Simulation summary

Compound  Space group  System  Theory  Remark  Result
SnSSe  P3m1, trigonal  2D sheet, 2 layers  PBE+D3  -  cleavage energy Ecl 0.28 J/m²
Mo3VN4  P-3m1, trigonal  neutral molybdenum antisite on the vanadium site, 32-atom cell, from the pure elements  vdW-DF  doubtful: it includes the strain energy of another functional's geometry  formation energy 1.95 eV